| compound | symmetry | case | functional | remark | substitution energy E_sub [eV] |
|---|---|---|---|---|---|
| CoPt3 | Pm-3m | Cu substituting for Co, 1 in 8 | HSE06 hybrid DFT | doubtful: it includes the strain energy of another functional's geometry | 0.82 |
| Hg1 Mg1 S4 Zn2 | I4̄2m | indium incorporated on the mercury sublattice (InHg), 1 out of 4 | AM05 | doubtful: it includes the strain energy of another functional's geometry | 0.53 |
| Ga6 Ti1 | P6₃/mmc | magnesium incorporated on the titanium sublattice (MgTi), 1 out of 6 | r2SCAN+D3(BJ)-ATM | doubtful: it includes the strain energy of another functional's geometry | 1.96 |
| cinnabar-type mercuric selenide | P3₂21 | iridium incorporated on the mercury sublattice (IrHg), 1 out of 12 | MACE-MPA-0+D3(BJ) (machine-learned potential) | - | 0.74 |
| F1 O4 Rb1 S1 | P1̄ | chlorine incorporated on the oxygen sublattice (ClO) (site 4 of 4), 1 out of 16 | optPBE-vdW | doubtful: it includes the strain energy of another functional's geometry | 0.31 |
| Al4 Ga3 Mg1 Sr2 | C222 | barium incorporated on the strontium sublattice (BaSr), 1 out of 6 | BEEF-vdW | doubtful: it includes the strain energy of another functional's geometry | -0.06 |
| Fe1 Mo1 Ti6 | I4/mmm | tungsten incorporated on the molybdenum sublattice (WMo), 1 out of 4 | PET-MAD-S 1.6 (machine-learned potential) | - | 0.62 |
| Hf5 Se7 Te3 | P3m1 | tin incorporated on the hafnium sublattice (SnHf) (site 5 of 5), 1 out of 15 | DFT (PBEsol) | doubtful: it includes the strain energy of another functional's geometry | 3.05 |